1. ZrTi2N3 [P-3m1, trigonal], O_N (site 2 of 4), 1-in-24 replacement: MACE-MPA-0 (machine-learned potential) substitution energy E_sub -1.69 eV
2. Sc2N [R-3m, rhombohedral]: r2SCAN meta-GGA DOS within ~0.2 eV of EF 0.765 states/eV per atom